{"compound": "polar o-phase (Pca21) ZrO2 (101) film with 8 layers of metal ions and vacuum on both sides", "system": "polar axis c, in-plane lattice relaxed, with areas as cut, bare, faces named by its polarization as cut", "method": "r2SCAN+rVV10", "remark": "not checked against measurements; the film left that phase as it relaxed, and what it became depends on the search", "separation of cation layers 1 and 2 (layer 1 at the face with positive polarization charge) [angstrom]": 1.312, "separation of cation layers 2 and 3 (layer 1 at the face with positive polarization charge) [angstrom]": 2.218, "separation of cation layers 3 and 4 (layer 1 at the face with positive polarization charge) [angstrom]": 1.504, "separation of cation layers 4 and 5 (layer 1 at the face with positive polarization charge) [angstrom]": 2.122, "separation of cation layers 5 and 6 (layer 1 at the face with positive polarization charge) [angstrom]": 1.504}
{"compound": "antipolar o-Hf0.5Zr0.5O2 (011) film (Pbca, freestanding, 12 cation layers thick)", "system": "indexed on a 10.0 × 5.2 × 5.1 Å cell, Hf and Zr in alternate planes, bare", "method": "r2SCAN+rVV10", "remark": "not checked against measurements", "cation layer 1–2 spacing (numbering from the higher-E_vac side) [angstrom]": 1.624, "cation layer 2–3 spacing (numbering from the higher-E_vac side) [angstrom]": 1.889, "cation layer 3–4 spacing (numbering from the higher-E_vac side) [angstrom]": 1.821, "cation layer 4–5 spacing (numbering from the higher-E_vac side) [angstrom]": 1.821, "cation layer 5–6 spacing (numbering from the higher-E_vac side) [angstrom]": 1.814, "cation layer 6–7 spacing (numbering from the higher-E_vac side) [angstrom]": 1.823}
{"compound": "substrate-free film of 10 cation planes cut parallel to (110) from a halite-type GaN crystal (Fm-3m)", "system": "2×2 cell, with 5 H2O taken up on each face per 50 Å² cell", "method": "r2SCAN+rVV10", "remark": "not checked against measurements", "cation interlayer distance d_1,2, counted from the surface and averaged over the two sides of the slab [angstrom]": 1.958, "cation interlayer distance d_2,3, counted from the surface and averaged over the two sides of the slab [angstrom]": 1.538, "cation interlayer distance d_3,4, counted from the surface and averaged over the two sides of the slab [angstrom]": 1.478, "cation interlayer distance d_4,5, counted from the surface and averaged over the two sides of the slab [angstrom]": 1.496, "cation interlayer distance d_5,6, counted from the surface and averaged over the two sides of the slab [angstrom]": 1.484}
{"compound": "a free-standing (110) film of 4 cation layers cut from α-PbO2-type (Pbcn) TiO2", "system": "indexed on a 4.5 × 5.5 × 4.9 Å cell, with 2 H2O taken up on each face per 35 Å² cell", "method": "r2SCAN+rVV10", "remark": "not checked against measurements", "cation interlayer distance d_1,2, counted from the surface and averaged over the two sides of the slab [angstrom]": 3.503, "cation interlayer distance d_2,3, counted from the surface and averaged over the two sides of the slab [angstrom]": 3.500}
{"compound": "isolated (11-20)-oriented La2O3 film with 12 cation layers, taken from the hexagonal P-3m1 structure", "system": "indexed on a 3.9 × 3.9 × 6.1 Å cell, bare", "method": "r2SCAN+rVV10", "remark": "not checked against measurements", "cation interlayer distance d_1,2, counted from the surface and averaged over the two sides of the slab [angstrom]": 1.859, "cation interlayer distance d_2,3, counted from the surface and averaged over the two sides of the slab [angstrom]": 2.013, "cation interlayer distance d_3,4, counted from the surface and averaged over the two sides of the slab [angstrom]": 1.954, "cation interlayer distance d_4,5, counted from the surface and averaged over the two sides of the slab [angstrom]": 1.969, "cation interlayer distance d_5,6, counted from the surface and averaged over the two sides of the slab [angstrom]": 1.959, "cation interlayer distance d_6,7, counted from the surface and averaged over the two sides of the slab [angstrom]": 1.966}